DFT results

HSE12s gives Pt2In3 (P-3m1, #164) a theoretical band gap of 0.00 eV.